Meep, on r2SCAN run on tetragonal technetium cobalt germanide TcCoGe4 in I4/mcm finished: contrast of the mask's dense lines = 90.5 %, mask's difference in best focus between two pitches = 10.1 nm
Meep, on r2SCAN run on tetragonal magnesium iron iridium boride Mg2FeIr5B2 in P4/mbm finished: contrast of the mask's dense lines = 96.0 %, mask's difference in best focus between two pitches = 6.9 nm
Meep, on r2SCAN run on Fe7Ni in Im-3m finished: contrast of the mask's dense lines = 94.2 %, mask's difference in best focus between two pitches = 14.9 nm
Meep, on r2SCAN run on rhombohedral calcium titanium arsenide CaTiAs2 in R-3m finished: contrast of the mask's dense lines = 95.9 %, mask's difference in best focus between two pitches = 7.0 nm
Meep, on r2SCAN run on orthorhombic lanthanum osmium silicide La3OsSi2 in Pnma finished: contrast of the mask's dense lines = 94.2 %, mask's difference in best focus between two pitches = 9.5 nm
Meep, on r2SCAN run on tetragonal barium gadolinium antimonide BaGdSb in I4/mmm finished: contrast of the mask's dense lines = 93.7 %, mask's difference in best focus between two pitches = 10.4 nm
Meep, on r2SCAN+rVV10 run on LaAgIn5 in P4/mmm finished: contrast of the mask's dense lines = 93.7 %, mask's difference in best focus between two pitches = 17.5 nm
Meep, on r2SCAN run on orthorhombic Sr-Ir-Cu compound Sr2Ir2Cu in Immm finished: contrast of the mask's dense lines = 95.0 %, mask's difference in best focus between two pitches = 11.2 nm
Meep, on r2SCAN+rVV10 with the gap of HSE06 run on chalcopyrite SnMgSb2 finished: contrast of the mask's dense lines = 91.8 %, mask's difference in best focus between two pitches = 13.1 nm
Meep, on r2SCAN run on YCu4In in F-43m finished: contrast of the mask's dense lines = 92.4 %, mask's difference in best focus between two pitches = 14.0 nm
Meep, on r2SCAN run on orthorhombic Er-Fe-Ir compound ErFeIr in Imma finished: contrast of the mask's dense lines = 94.9 %, mask's difference in best focus between two pitches = 8.2 nm
Meep, on r2SCAN run on tetragonal lithium praseodymium telluride LiPrTe in P4/nmm finished: contrast of the mask's dense lines = 94.6 %, mask's difference in best focus between two pitches = 7.5 nm
Meep, on r2SCAN run on MgIr3 in P63/mmc finished: contrast of the mask's dense lines = 93.4 %, mask's difference in best focus between two pitches = 9.8 nm
Meep, on r2SCAN+rVV10 run on tetragonal indium tin antimonide InSn2Sb in I-42d finished: contrast of the mask's dense lines = 92.8 %, mask's difference in best focus between two pitches = 16.5 nm
Meep, on r2SCAN+rVV10 run on orthorhombic Sc-Zn-Al compound Sc3Zn2Al in Cmmm finished: contrast of the mask's dense lines = 91.7 %, mask's difference in best focus between two pitches = 8.7 nm
Meep, on r2SCAN run on hexagonal Pr-Rh-In compound PrRhIn in P-62m finished: contrast of the mask's dense lines = 94.2 %, mask's difference in best focus between two pitches = 9.3 nm